r2SCAN predicts that NaSr₆O₆F (R3̄, #148) has a donor level depth EC − ED (hydrogenic model) of 41.56 meV, an effective donor Bohr radius aD of 12.2 Å and a static relative permittivity εr screening a point charge of 14.1.

r2SCAN predicts that GaSi₃C₃N (Pm, #6) has a donor level depth EC − ED (hydrogenic model) of 62.0 meV, an effective donor Bohr radius aD of 11.4 Å and a static relative permittivity εr screening a point charge of 10.2.